{"compound": "Fe2O(PO4)", "space_group": "C2/c", "method": "r²SCAN+U", "electron mass (along b) [m_e]": 0.87, "electron mass (along a) [m_e]": 0.89, "electron mass (normal to the ab plane) [m_e]": 26}
{"compound": "LiSc₂Br₆", "space_group": "C2/c", "method": "r²SCAN+rVV10", "electron mass (along c) [m_e]": 1.5, "electron mass (normal to the bc plane) [m_e]": 3.8, "electron mass (along b) [m_e]": 4.9}